{"compound": "VSnO4", "space_group": "No. 65", "method": "harmonic phonons (r2SCAN+U, with PBEsol+U's Born charges)", "lowest optical phonon frequency at Γ from r2SCAN+U (negative if imaginary) [cm-1]": 108, "highest zone-centre mode frequency from r²SCAN+U, neglecting LO–TO splitting [cm-1]": 789, "lowest phonon frequency at cell-doubling wave vectors (r2SCAN+U, negative if imaginary) [cm-1]": 78, "wavenumber of the largest imaginary mode at the r²SCAN+U level (written as negative, 0 if absent) [cm-1]": 0, "upper limit of the r²SCAN+U phonon spectrum [cm-1]": 809, "average vibrational frequency from r2SCAN with a Hubbard U correction [cm-1]": 393}
{"compound": "NiAsO3", "space_group": "No. 162", "method": "harmonic phonons (r2SCAN+U, with PBEsol+U's Born charges)", "lowest optical phonon frequency at Γ from r2SCAN+U (negative if imaginary) [cm-1]": 153, "highest zone-centre mode frequency from r²SCAN+U, neglecting LO–TO splitting [cm-1]": 824, "lowest phonon frequency at cell-doubling wave vectors (r2SCAN+U, negative if imaginary) [cm-1]": 53, "wavenumber of the largest imaginary mode at the r²SCAN+U level (written as negative, 0 if absent) [cm-1]": 0, "upper limit of the r²SCAN+U phonon spectrum [cm-1]": 852, "average vibrational frequency from r2SCAN with a Hubbard U correction [cm-1]": 383}